Calculated properties

According to LDA, Mn2Fe5PtB4 [Pm] has an average distance from the Pt site to its 15 nearest neighbors of 2.515 Å.